DFT results

According to HSE06 on r2SCAN geometries, a Zn atom (neighbours O at 1.91, 1.94, 1.95 and 2.12 Å; H at 1.82 Å; nearest metal In at 3.22 Å; 1.82 Å from the defect) at interstitial H (charge 0; as H on metal; nearest metals Zn at 1.8 Å, Ga at 2.7 Å, Zn at 2.8 Å, Ga at 3.1 Å and Ga at 3.2 Å) in amorphous InGaZnO4 cooled from the melt at 3 K/ps (remark: a learned potential made the glass; this form is never the stable one in HSE06) has a l = 0 component of the spin population in the atom's PAW augmentation sphere of -0.010 electrons, a p-electron spin moment of the atom within its PAW sphere of 0.011 electrons and a l = 2 spin population in the atom's PAW augmentation sphere of 0.059 electrons.